Computed values

| Compound | Space group | Method | Result |
|---|---|---|---|
| Rb3Bi2I6Br3 | P21/c | r2SCAN+rVV10 | magnetic moment 0.00 μB/atom |
| hardystonite (ZnCa$_{2}$Si$_{2}$O$_{7}$) | - | HSE06 | theoretical least direct gap 6.27 eV |